Computed values

La4Au2Ag3 (10-10) surface (P-3m1), t_film = 8.8 Å
functional: r²SCAN+SOC
work function: 3.02 eV

KCu2NbSe4 (Pm), antimony atom occupying a selenium lattice site (next to 1 Cu and 1 Nb), 1-in-16 replacement
functional: HSE
lattice constant a: 5.742 Å
lattice constant b: 7.882 Å
lattice constant c: 10.12 Å
mean distance from the doped site to its 2 nearest neighbours: 2.623 Å
change in volume per atom: 1.413 %

Ba2LaCo2TaO8 (P4/mmm), neutral lanthanum-on-barium antisite, 28 atoms per supercell
functional: r²SCAN+rVV10
density of states within about 0.4 eV of the Fermi level: 0.194 states/eV per atom
spin polarisation near the Fermi level: -61.04 %
net spin moment of the cell: 10.11 μB
largest spin moment on one atom: 2.362 μB

HfW2MoSi8 (Fmmm), aluminum atom occupying a silicon lattice site (next to 1 Mo, 5 Si and 4 W), 1-in-16 replacement
functional: r²SCAN+SOC
density of states within about 0.4 eV of the Fermi level: 0.291 states/eV per atom

K5LiAs2 (R-3m)
functional: MACE-MPA-0 (machine-learned potential)
elastic constant C44: 4.35 GPa
highest zone-centre vibration of the computed cell: 467.5 cm⁻¹
Poisson's ratio (Hill average): 0.294
longitudinal speed of sound in a polycrystal: 3.349 km/s
transverse speed of sound in a polycrystal: 1.810 km/s
elastic Debye temperature: 187.2 K

Ga2Al5P4As3 (R3m)
functional: SG4
calculated widest gap near the Fermi level: 0.947 eV
calculated gap between filled and empty levels: 0.947 eV

MgIn8 (001) surface (I4/mmm), t_film = 4.9 Å
functional: GGA-PBEsol
surface energy: 0.52 J/m²

MgCd2O3 (Cmc21), silver atom occupying a cadmium lattice site, 1-in-12 replacement
functional: r²SCAN
net spin moment of the cell: 1 μB
largest spin moment on one atom: 0.386 μB

Pd3Au3Cu2 (100) surface (Immm), t_film = 5.9 Å
functional: HSE
work function: 4.95 eV

Ta2W5MoN8 (P1), chlorine atom occupying a nitrogen lattice site (site 8 of 8), 1-in-16 replacement
functional: OFR2
remark: doubtful: the cells may differ in a second way, such as a distortion that only some of them made, so their differences needn't come from the stated change
density of states within about 0.4 eV of the Fermi level: 0.371 states/eV per atom

Fe3Ir (R-3m), (0001) surface, 3.4 Å film
functional: r²SCAN
remark: doubtful: it includes the strain energy of another functional's geometry
surface energy: 2.53 J/m²

Y3O4Br (Cmcm), S substituting for Br, 1 in 4
functional: r²SCAN+rVV10
net spin moment of the cell: 1 μB
largest spin moment on one atom: 0.766 μB

cadmium selenide (CdSe) (P42/mnm), (001) slab, t_film = 10.8 Å
functional: GGA-PBEsol
ionization energy: 5.61 eV
measured: CdSe (wurtzite, P63mc): ionisation energy = 6.62 eV (photothreshold)

YCoSb2 (100) surface (P4/nmm), t_film = 8.5 Å
functional: optB88-vdW
magnetic moment: 0.09 μB per atom

gray selenium, molybdenum on a lattice site, doped with 3.7% molybdenum
functional: BEEF-vdW
remark: doubtful: the moment doesn't fit the electron count, so bands are partly filled on this k-mesh
net spin moment of the cell: 1 μB
largest spin moment on one atom: 1.031 μB

BaCaPt (P4/nmm), (100) surface, 9.4 Å film
functional: HSE
remark: doubtful: it includes the strain energy of another functional's geometry
surface energy: 0.38 J/m²